DFT results

According to r2SCAN+rVV10, Cs3B3Se10 (No. 2) has an energy above hull (E_hull) of 0.0 meV atom⁻¹, a cohesive energy E_c of 3.68 eV per atom and a mass density of 4.45 g/cc.